DFT results

* α′-NaV$_2$O$_5$: HSE (remark: in its own antiferromagnetic order) net magnetization 0.0 μB per atom
* tetragonal caesium superoxide: DFT-LDA O spin magnetic moment m$_s$ 0.31 Bohr magnetons
* YAH (yttrium monoaluminate): GGA-PBE unit cell dimension a 3.478 Å, lattice constant c 11.458 Å; vs observed: a = 3.678, c = 10.52 Å (hexagonal)
* YAG (Y3Al5O12) in Ia-3d: r2SCAN+D3 B$_0$ 191 GPa; vs observed: bulk modulus 180 GPa
* alpha-calcium silicon nitride: revTPSS calculated minimum direct band gap 3.49 eV; vs observed: optical gap 4.16 eV (orthorhombic, powder, diffuse reflection spectrum)
* Pd$_2$TiIn in Fm$\bar{3}$m: HSEsol Ti spin magnetic moment m$_s$ 0.48 Bohr magnetons
* zirconium orthogermanate (ZrGeO$_4$) in I4$_1$/a: PBE0 B$_0$ 232 GPa; vs observed: bulk modulus 238 GPa
* thorium oxide sulfide (ThOS) in P4/nmm: GGA-PBEsol enthalpy of formation -3.1 eV per atom